| Crystal | Symmetry | Case | experiment | Method | Remark | Result |
|---|---|---|---|---|---|---|
| tetragonal ordered Hg₀.₂₅Cd₀.₇₅Te | #115 | indium atom occupying a cadmium lattice site (In(Cd)), 2f site at (0.5, 0.5, 0.25), at the chemical potential limit giving the lowest defect formation energy | - | r2SCAN+rVV10 with HSE06 band edges | - | E_form (EF at midgap) -0.03 eV |
| rutile germanium(IV) oxide | - | germanium-vacancy-assisted migration of germanium-site tungsten, charge state -2 | - | DFT-HSE06 | - | migration barrier Em in the [0 0 1] direction 4.52 eV; highest transition-state energy among solute hops 4.08 eV |
| triclinic Y₂SrSi₃O₁₀ | #2 | lithium atom occupying a strontium lattice site (Li(Sr)) | - | DFT-HSE06 | further charges may be stable | ε(0/−1) − Ev 1.04 eV; Ec − ε(0/−1) 5.78 eV |
| (112̄2)-oriented hexagonal Sn₃Zr₅S surface | #193 | outermost layer Sn, subsurface 2 Zr | - | DFT-r2SCAN | - | surface energy 1.43 J m-2 |
| (011)-oriented orthorhombic InZn₅Ca₁₂ surface | #71 | outermost layer 2 Ca, subsurface Zn | - | DFT-r2SCAN | - | work function φ 2.63 eV |
| Ba2P2S6 | P21/c | Cl on S's site, site 4e at 0.14 0.21 0.96 | - | r2SCAN+rVV10 with HSE06 band edges | - | ε(0/−1) − Ev 2.22 eV; Ec − ε(0/−1) 2.08 eV |
| Sc2SbTe | P63/mmc | (0001) surface, ending in half a plane of Te over Sc | - | r2SCAN+rVV10 | - | scalar surface stress ½ Tr f (positive if tensile) -0.1 N/m |
| (311)-oriented orthorhombic CuY₂O₄ surface | #64 | outermost layer half a plane of O, subsurface 2 O and O | - | DFT-r2SCAN | - | surface energy 1.11 J m-2 |
| monoclinic Bi₂Sr₄O₉ | #14 | interstitial oxygen (Oᵢ) | - | r2SCAN with HSE06 band edges | further charges may be stable | zero-phonon energy for electron capture at a centre of charge +1 1.26 eV; relaxation energy for electron capture in charge state +1 0.87 eV; avg. phonon energy (e⁻ capture at q = +1) 51 meV; lower-bound estimate of the Huang–Rhys parameter S for electron trapping in charge state +1 16.9; classical barrier for nonradiative electron capture in the +1 charge state 0.04 eV |
| 2H-carborundum | #186 | boron atom occupying a carbon lattice site (B(C)) | - | DFT-HSE06 | further charges may be stable | zero-phonon energy for electron capture at a centre of charge 0 2.54 eV; relaxation energy for electron capture in charge state 0 0.38 eV; avg. phonon energy (e⁻ capture at q = 0) 87 meV; lower-bound estimate of the Huang–Rhys parameter S for electron trapping in charge state 0 4.4; classical barrier for nonradiative electron capture in the 0 charge state 3.09 eV; peak photon energy emitted if electron capture by the 0 charge state is radiative 2.17 eV |
| N-Nb2O5 | C2/m | - | Nb2O5 (phase not stated): cohesive energy = 6.85 eV per atom (atomization enthalpy at 298 K, from measured heats, thermochemical cycle), density = 4.47 g/cm³ | DFT-r2SCAN | - | E_above_hull 0.0 meV/atom; E_coh 6.75 eV atom⁻¹; density 4.46 g/cm3 |
| (001)-oriented tetragonal Fe₂CaP₂ surface | #139 | outermost layer Ca, subsurface P | - | DFT-r2SCAN | - | work function φ 2.93 eV |
| diamond cubic Si | Fd-3m | In on Si's site next to Pt on Si's site | - | DFT-r2SCAN | - | ε(+1/0) − Ev 0.27 eV; ε(0/−1) − Ev 0.58 eV |
| (001)-oriented monoclinic bismuth tungsten oxide surface | #12 | outermost layer Bi, subsurface O | - | DFT-r2SCAN | - | surface energy 0.59 J m-2 |
| Sr5In2P6 | Pbam | (110) surface, ending in half a plane of Sr over In, from the bulk band edges | - | DFT-HSE06 | - | electron affinity 2.26 eV |
| polar orthorhombic hafnium(IV) oxide | - | magnesium diffusing interstitially, charge state +2 | - | RPA+ on HSE06's orbitals | this method missed its lab check | activation energy for migration along [0 0 1] 2.31 eV |
| Na2MgSi5O12 | P2/c | F on O's site, site 4g at 0.19 0.49 0.9, in the growth that favours it most | - | r2SCAN with HSE06 band edges | - | defect formation energy of the +1 charge state for EF at the valence band edge -2.94 eV; defect formation energy of the -1 charge state for EF at the valence band edge 8.59 eV |
| (100)-oriented full-Heusler GaNbNi₂ surface | - | outermost layer half a plane of Ni, subsurface NbGa | - | DFT-r2SCAN | - | scalar surface stress ½ Tr f (positive if tensile) 2.7 N/m |
| (100)-oriented double perovskite InBa₂SbO₆ surface | - | outermost layer InSbO₄, subsurface O, from the bulk band edges | - | DFT-HSE06 | - | electron affinity 4.02 eV |
| cubic ordered Mg₀.₁₂₅Zn₀.₈₇₅Se | #216 | hafnium atom occupying a magnesium lattice site (Hf(Mg)), growth conditions most conducive to defect formation | - | r2SCAN with HSE06 band edges | further charges may be stable | E_form (EF at midgap) 1.05 eV |
| B4O7Pb | Pmn2_1, No. 31 | Nd substitutional on Pb | - | r2SCAN with HSE06 band edges | further charges may be stable | full width at half maximum of the emission band at room temperature for hole capture at charge 0 0.66 eV |
| columbite-type zinc metavanadate | - | interstitial oxygen (Oᵢ) | - | r2SCAN with HSE06 band edges | further charges may be stable | PL FWHM (300 K, electron capture, initial charge +1) 0.66 eV |
| Y₃Al₅O₁₂ garnet | - | molybdenum atom occupying an aluminum lattice site (Mo(Al)), Wyckoff position 16a (0, 0, 0) | - | DD-RSH-CAM | - | ε(+3/+2) − Ev 2.22 eV; Ec − ε(+3/+2) 5.93 eV; ε(+2/+1) − Ev 3.23 eV; Ec − ε(+2/+1) 4.91 eV; ε(+1/0) − Ev 4.38 eV; Ec − ε(+1/0) 3.76 eV |
| CdS | P63mc | F on S's site, site 2b at 1/3 2/3 0.44, in the growth that favours it most | - | r2SCAN+rVV10 with HSE06 band edges | further charges may be stable | E_form (EF at midgap) 0.51 eV |